DFT results

double perovskite lanthanum magnesium titanate, holes by r²SCAN with spin–orbit coupling => maximum power factor divided by relaxation time at 300 K 11 ×10¹⁰ W/(m K² s), maximum power factor divided by relaxation time at 600 K 21 ×10¹⁰ W/(m K² s), maximum power factor divided by relaxation time at 900 K 23 ×10¹⁰ W/(m K² s)